When (cyclopentadienyl)tris(dimethylamido)hafnium adsorbed on a full inhibitor layer of benzotriazole (bound by benzotriazole + NH2* → C6H4N3* + NH3; 3.4 per nm²), less one molecule per cell, on amorphous Si3N4 with 4.3 NH2 and 4.3 NH per nm² (1.16 nm² cell) is calculated with rev-vdW-DF2//r2SCAN+rVV10 (remark: not checked against measurements; one patch of a glass that a learned potential made; the slab has a lower form), the adsorption energy for molecular (undissociated) adsorption, negative if favourable is -0.81 eV. We ran rev-vdW-DF2//r2SCAN+rVV10 on tetrakis(dimethylamido)hafnium adsorbed on a full inhibitor layer of methoxytrimethylsilane (bound by SiMe3(OMe) → SiC4H11O* + ½ H2; 2.5 per nm²) on Ru(0001) (clean surface) (1.57 nm² cell) (remark: not checked against measurements) and found that its adsorption energy for molecular (undissociated) adsorption, negative if favourable is -0.60 eV.